First-principles data

reaction MoH(Cp)* → Mo(Cp)* + H* on Si-terminated Mo3Si(110) by r2SCAN+rVV10//rev-vdW-DF2 (remark: this method puts whole depositions too far uphill) -> reaction energy for separately adsorbed reactants and products 0.14 eV
the reaction H2* → 2 H* on Al/Ni-terminated NiAl(110) precovered with 8.5 O per nm², 0.94 nm² cell by rev-vdW-DF2 (remark: not checked against measurements) -> reaction energy for separately adsorbed reactants and products 0.12 eV
dissociation of adsorbed MoO(OH)Br2 into adsorbed MoO2Br2 and H on Mo/N-terminated β-Mo2N(001) by RPBE//rev-vdW-DF2 (remark: this method puts whole depositions too far uphill) -> reaction energy for separately adsorbed reactants and products -0.75 eV
reaction Ru(dmpd)2* + H* → Ru(dmpd)* + Hdmpd* on Ru(0001), Hdmpd: 2,4-dimethyl-1,3-pentadiene, dmpd: 2,4-dimethylpentadienyl by RPBE//rev-vdW-DF2 (remark: this method puts whole depositions too far uphill) -> reaction energy for separately adsorbed reactants and products -1.65 eV
cleavage of a bond to Cl in SiClOCH(CH2N(CH3)2)(CH3)* forming SiOCH(CH2N(CH3)2)(CH3)* and Cl* on δ-Ni2Si(100) with Ni termination (lattice constants b < a < c) by rev-vdW-DF2 (remark: not checked against measurements) -> reaction energy for separately adsorbed reactants and products -0.01 eV
Cu (111), bare, reaction HfCl4 → HfCl3* + Cl*, lateral cell area: 0.88 nm² by RPBE//r2SCAN+rVV10 (remark: not checked against measurements) -> reaction energy with the products still adsorbed, referenced to the separated reactants 0.69 eV
amorphous HfO2 surface with an OH density of 6.7 nm⁻², reaction O-H* + Hf(MeCp)2Me(OMe) → O-Hf(MeCp)2(OMe)* + CH4 (Hf(MeCp)2Me(OMe) = methoxo(methyl)bis(methylcyclopentadienyl)hafnium) at a full inhibitor layer of butylphosphonic acid (bound by BuPO3H2 + OH* → PC4H10O3* + H2O; 3.3 per nm²), lateral cell area: 1.19 nm² by optB88-vdW//r2SCAN+rVV10 (remark: not checked against measurements; a spectator ligand has slipped on or left its metal; one patch of a glass that a learned potential made) -> reaction energy with the products still adsorbed, referenced to the separated reactants -0.05 eV
amorphous Al2O3 surface with an OH density of 7.2 nm⁻², reaction OH* + MeSH → SMe* + H2O (MeSH = methanethiol), lateral cell area: 1.11 nm² by rev-vdW-DF2//r2SCAN+rVV10 (remark: not checked against measurements; one patch of a glass that a learned potential made; the product isn't quite the equation's; the slab has a lower form) -> ΔE_r for non-interacting reactants going to non-interacting products 0.20 eV